compound	space group	case	theory	remark	m_e* [m₀]
magnesite (MgCO3)	R-3c	+1.5% biaxial strain in the (11-20) plane	DFT (PBE)	-	1.13
Ti₃ZrO₈	#21	-3% uniaxial strain along [001]	DFT (LDA)	-	0.62
CdLi₂SiO₄	#20	+1.5% uniaxial strain along [001], other dimensions held	DFT (PBE)	-	0.48
Cs2AgBiCl6 double perovskite	Fm-3m	-2.4% biaxial strain in the (111) plane	DFT (LDA)	-	0.36
Mo₂W₂Se₃Te₅	#156	+3.38% shear strain between [1-100] and [0001]	rev-vdW-DF2	doubtful	0.58
HfSiC₂	#160	-1.5% biaxial strain in the (0001) plane	DFT (PBEsol)	-	0.84
GeY₂Sb₂Te₇	#156	on the lattice of GeBi2Sb2Te7	DFT (LDA)	-	0.36
Pb₆SSe₅	#10	-	DFT (PBE)	doubtful	0.14
SnSiO₄	#88	-	DFT (PBEsol)	-	0.27
AlYO₃	#155	-	DFT (PBEsol)	-	0.48
GeSiS₂Se₂	#5	+1% uniaxial strain along [001]	DFT (LDA)	-	0.50
α-NaS	#189	-	PBEsol+D3	-	0.37
TaScO₄	#65	-	DFT (r2SCAN)	doubtful	0.86
Ge₃Hf₃N₈	#146	-	DFT (PBE)	-	0.32
Sn₄S₇Se	#8	+2% uniaxial strain along [001]	DFT (LDA)	-	0.31
HgAgSbS₃	#9	-	DFT (LDA)	-	0.59
Zr₂HfSiO₈	#21	-	DFT (PBE)	-	0.88
NbTaScYO₈	#3	-	DFT (PBEsol)	-	2.13
LiBO2	P21/c	-2.25% uniaxial strain along [001], other dimensions held	revPBE+D3	-	2.05
GeSi₃O₈	#160	-	vdW-DF-C09	-	0.75
Ge4SSe2Te	Pm	+4.5% uniaxial strain along [010], other dimensions held	rev-vdW-DF2	-	0.24
NbTaLi₂O₆	#148	-0.75% uniaxial strain along [1-100]	DFT (PBE)	doubtful	0.63
Hf₃SrBa₂O₉	#123	-	DFT (PBE)	-	0.49
MoW₂Te₆	#156	-	rVV10	doubtful	0.88